Calculated properties

Li$_{2}$Ag$_{2}$TiS$_{4}$ (space group I$\bar{4}$2m), at a temperature of 300 K by r2SCAN → κ$_{L}$ along a 1.7 W/m-K, κ$_{L}$,b 1.7 W/m-K, c-axis lattice thermal conductivity 1.4 W/m-K
NiRhTeO6 (space group P42nm), at 600 K by r2SCAN+U → κ$_{L}$ along a 11 W/m-K, κ$_{L}$,b 11 W/m-K, c-axis lattice thermal conductivity 15 W/m-K
AgGaCr$_{4}$Se$_{8}$ (space group F$\bar{4}$3m), at a temperature of 300 K by r2SCAN → κ$_{lat}$ 5.3 W/m-K, κ$_{lat}$ without phonon-isotope scattering 5.4 W/m-K, lattice thermal conductivity κ$_{L}$ for 100 nm grains 2.6 W/m-K, lattice thermal diffusivity 3.0 mm²/s, heat capacity at constant volume (C$_{v}$) 1.80 MJ/(m³ K), heat-capacity-weighted anharmonic linewidth-to-frequency ratio in percent 1.1
Ca$_{8}$Bi$_{3}$Sb$_{3}$ (space group C2), at a temperature of 300 K by r2SCAN+rVV10 (remark: metallic, and in good metals electrons carry most of the heat; the lattice part leaves out scattering by electrons, so may be too high) → κ$_{L}$ along a 1.0 W/m-K, κ$_{L}$,b 0.99 W/m-K, c-axis lattice thermal conductivity 1.0 W/m-K
Sr2PtTiO6 (space group P21/c), at 300 K by r2SCAN → κ$_{L}$ along a 3.9 W/m-K, κ$_{L}$,b 4.1 W/m-K, c-axis lattice thermal conductivity 3.2 W/m-K
Nb$_{2}$Se$_{9}$ (space group P$\bar{1}$), at a temperature of 300 K by r2SCAN+rVV10 → κ$_{L}$ along a 1.3 W/m-K, κ$_{L}$,b 1.1 W/m-K, c-axis lattice thermal conductivity 1.1 W/m-K
Mg2HfO4 (space group Fd-3m), at 300 K by r2SCAN → κ$_{lat}$ 20 W/m-K, κ$_{lat}$ without phonon-isotope scattering 20 W/m-K, lattice thermal conductivity κ$_{L}$ for 100 nm grains 9.2 W/m-K, lattice thermal diffusivity 7.2 mm²/s, heat capacity at constant volume (C$_{v}$) 2.74 MJ/(m³ K), heat-capacity-weighted anharmonic linewidth-to-frequency ratio in percent 1.5
CaCuN (space group P4$_{2}$/mmc), at a temperature of 300 K by r2SCAN → κ$_{L}$ along a 14 W/m-K, κ$_{L}$,b 14 W/m-K, c-axis lattice thermal conductivity 5.8 W/m-K
MgTi$_{2}$VO$_{6}$ (space group R3), at a temperature of 600 K by r2SCAN+U → κ$_{lat}$ 5.8 W/m-K, κ$_{lat}$ without phonon-isotope scattering 5.9 W/m-K, lattice thermal conductivity κ$_{L}$ for 100 nm grains 4.7 W/m-K, lattice thermal diffusivity 1.6 mm²/s, heat capacity at constant volume (C$_{v}$) 3.71 MJ/(m³ K), heat-capacity-weighted anharmonic linewidth-to-frequency ratio in percent 3.0
Mg$_{3}$MnTe$_{4}$ (space group P$\bar{4}$m2), at a temperature of 300 K by r2SCAN+rVV10 → κ$_{lat}$ 10 W/m-K, κ$_{lat}$ without phonon-isotope scattering 11 W/m-K, lattice thermal conductivity κ$_{L}$ for 100 nm grains 4.4 W/m-K, lattice thermal diffusivity 8.6 mm²/s, heat capacity at constant volume (C$_{v}$) 1.19 MJ/(m³ K), heat-capacity-weighted anharmonic linewidth-to-frequency ratio in percent 0.97
PdV$_{2}$O$_{6}$ (space group C2/c), at a temperature of 600 K by r2SCAN → κ$_{L}$ along a 2.4 W/m-K, κ$_{L}$,b 1.7 W/m-K, c-axis lattice thermal conductivity 2.3 W/m-K
FeTa2S6 (space group Cm), at 600 K by r2SCAN+rVV10 → κ$_{lat}$ 10 W/m-K, κ$_{lat}$ without phonon-isotope scattering 11 W/m-K, lattice thermal conductivity κ$_{L}$ for 100 nm grains 5.6 W/m-K, lattice thermal diffusivity 4.8 mm²/s, heat capacity at constant volume (C$_{v}$) 2.17 MJ/(m³ K), heat-capacity-weighted anharmonic linewidth-to-frequency ratio in percent 1.2